Simulation summary

Compound; Symmetry; Case; Theory; Remark; Result; experiment
Hf8Ga2C3N3; P-3m1; neutral H in an interstitial position, 48-atom simulation cell, with respect to the elemental phases; r2SCAN+D3(BJ)-ATM; -; energy of formation -0.12 eV; -
In3PSb2; P-3m1; neutral P-on-Sb antisite, 24-atom simulation cell; MS-PBEl; -; density of states within about 0.4 eV of the Fermi energy 0.450 states/eV per atom; -
ordered LaNiSb0.5P0.5; P-6m2; substitutional Au on the Ni site (next to 3 Sb), 1 in every 8 substituted; WC; doubtful: it includes the strain energy of another functional's geometry; substitutional energy 0.27 eV; -
Co4AlB; I422; -; r2SCAN; -; "ρ_calc 7.400 g cm⁻³; average nearest-neighbour interatomic distance 2.254 Å; mean bond length at the B site for 10-fold coordination 2.262 Å; mean bond length at the Al site for 10-fold coordination 2.262 Å"; -
Sc2TiZn6(10-10) surface; P6/mmm; film 6.4 angstroms in thickness; PBEsol; -; net magnetic moment μ 0.00 μ_B/atom; -
InGaPSb; P3m1; As substituting for Sb, 1 in 9; r2SCAN; -; "cell length a 4.225 Å; unit cell dimension c 6.955 Å; doped-site bond distance d_avg, averaged over the 4 nearest neighbours 2.538 Å; relative change in mean atomic volume -1.278 %"; -
TlSnCl3; R3c; In substituting for Sn, 1 in 6; r2SCAN; doubtful: the moment doesn't fit the electron count, so bands are partly filled on this k-mesh; "cell spin magnetic moment 0.778 μB; largest local spin magnetic moment μ_spin 0.292 μB"; -
UPdSn(10-10) surface; P63/mmc; film 17.0 angstroms in thickness; PBEsol; -; electron work function 4.70 eV; -
Mg2GeO4 (magnesium orthogermanate); Fd-3m; -; PBEsol; -; static dielectric constant κ 8.4; -
W8Cr(110) surface; I4/mmm; film 13.2 angstroms in thickness; optB86b-vdW; -; density of states within about 0.2 eV of the Fermi energy 0.687 states/eV per atom; -
α-Si3N4; P31c; -; rVV10; doubtful: it includes the strain energy of another functional's geometry; formation energy per atom -1.13 eV/atom; formation enthalpy -828.9 kJ/mol (α)
Zr3Ir2NiZn2Ga; Cm; neutral Ga-on-Ir antisite, 27-atom cell, from the pure elements; vdW-DF-C09; doubtful: it includes the strain energy of another functional's geometry; energy of formation 0.65 eV; -